crystal, symmetry, system, functional, remark, result
InGaZnO4, P2/m, "substitutional iridium impurity at the gallium site, Ga and Zn ordered in rows, charge +3, spin 1/2, about Cs symmetry, nucleus: Ir with 5 O at 1.79 to 2.04 Å, part of the defect and with the most spin", r2SCAN on HSE06 geometries, -, Voronoi spin population of the atom 0.453 electrons
"dissociative attachment of a free electron to NbF4 (gas phase, products NbF3⁻ and F)", -, -, PBE0-D3(BJ)//ωB97X-D3(BJ), not checked against measurements; a ground state's spin is unsure, thermochemical threshold Eth(0 K) 4.68 eV
"SiH3(NEt2) adsorbed on fluorinated α-Al2O3(0001), with 15.3 bridging F per nm²", -, "coverage 0.73 per nm², intact", HSE06-D3//r2SCAN+rVV10, not checked against measurements, "E_slab+ads − E_slab − E_ads,free -0.53 eV"
SiO2 in non-crystalline form, -, "reaction Si-O + NH3 → Si-NH2 + H-O of one molecule with one Si-O bond, attack on Si bonded to 4 O, cleaving one typical 1.63 Å bond to O that bridges 2 Si at 126°", transition-state theory on r2SCAN+rVV10, "not checked against measurements; a learned potential made the glass; other bonds change too; includes the molecule's move from another atom, where it may react more easily; no tunnelling or back reaction", "log10 of the pre-exponential factor in s⁻¹ at 25 °C, including the zero-point contribution 14.8; decadic logarithm of the rate coefficient in s⁻¹ for a molecule in the site neighbouring the bond at 400 °C -1.3; log10 of the pre-exponential factor in s⁻¹ at 400 °C, including the zero-point contribution 13.9; decadic logarithm of the rate coefficient in s⁻¹ for a molecule in the site neighbouring the bond at 900 °C 4.9; log10 of the pre-exponential factor in s⁻¹ at 900 °C, including the zero-point contribution 13.6"
"clean Si0.75Ge0.25(001)-2×1, strained to the lattice of Si (−1.0%)", -, "reaction As (adatom) + Si (top layer) → As (top layer) + Si (adatom) (an adatom's exchange into the top layer), 2.36 nm² cell", r2SCAN+rVV10, a bare dimer is flat rather than buckled in some state; one random arrangement of the alloy, zero-point energy difference between transition state and initial state -0.03 eV; ΔZPE of reaction -0.01 eV
wurtzite AlN co-doped with Mg (16.7% of cation sites) and Ta (8.33% of cation sites), -, "(0001) layer under equibiaxial strain of +1%, one Al36Mg8Ta4N48 special quasi-random cell, domain-wall-free polarity inversion through the h-BN-like layered structure", HSE06 on r2SCAN+rVV10 geometries, -, calculated energy gap (at the transition state) 1.52 eV
monoclinic HfO2(010) sandwiched between TiN(001) electrodes, -, Ti atom (bonded to 5 N at 1.99 to 2.14 Å and 1 F at 2.16 Å; bonded to the added F; in the electrode's outer plane) at interstitial F (2.0 Å into the monoclinic HfO2(010) from the electrode's outer plane) in a stack, r2SCAN ΔSCF, "atoms' shifts narrowly missed their lab check; one small model of the interface; the stack has a lower, rebuilt form; includes a wider rearrangement of the stack; atoms move off their sites", "Fermi-level-referenced Ti 2p3/2 binding energy (calibrated with one measured line) 455.11 eV; EB(Ti 2p) − mean EB(Ti 2p, defect-free electrode interior) 0.02 eV"
"In-Ga-Zn oxide (amorphous, 2:1:2 metal atomic ratio)", -, "Zn atom (bonded to 4 O; 3.90 Å from the defect) at an O vacancy (charge 0; the missing O was bonded to 3 In and 1 Ga; nearest metals Ga at 1.6 Å, In at 1.9 Å, In at 2.4 Å, In at 2.4 Å and Ga at 3.5 Å)", HSE06 on r2SCAN geometries, such values missed their lab check; a learned potential made the glass, ⁶⁷Zn quadrupole coupling constant (C_Q) -28.7 MHz
reaction AlH3(N(CH3)3)* → AlH3* + N(CH3)3* on Ru(0001) precovered with 13.8 Al per nm², -, slab cell with a surface area of 1.02 nm², harmonic transition-state theory on r2SCAN+rVV10//rev-vdW-DF2, "the same calculation in rev-vdW-DF2 missed its lab check on clean surfaces' barriers; the surface itself rearranges; no saddle, as the path falls straight to the products; may be too fast, as any rise to the separated fragments isn't counted", base-10 logarithm of the reactive sticking coefficient at 300 °C 0.0
amorphous HfO2 with 6.7 F/nm², -, "reaction Hf(hfac)2* + F* + Hhfac(g) → Hf(hfac)3* + HF(g) at a top Hf atom (originally bonded to 5 F and 1 O), 1.19 nm² slab cell", RPBE//r2SCAN+rVV10, "not checked against measurements; a state may be metastable; crowded by its periodic images; one patch of a glass that a learned potential made; the surface is metastable, as it has a lower form", reaction energy of the ligand uptake step 0.96 eV
"single Ag adatom on 4H-SiC(0001), with one H on each top Si atom", -, unreacted with the surface, r2SCAN+rVV10, this method missed its lab check, binding energy relative to the free atom (positive = bound) 0.37 eV
HfO2 (polar orthorhombic Pca2₁) doped with Al on 6.25% of the cation sublattice and charge-balanced by vacancies on 1.56% of O sites, -, "coherent with the (001) plane of the polar phase at -1% biaxial strain, in its own most stable orientation, one SQS supercell (Hf30Al2O63)", DFT (LDA), not checked against measurements, calculated energy gap (counting any defect levels) 3.81 eV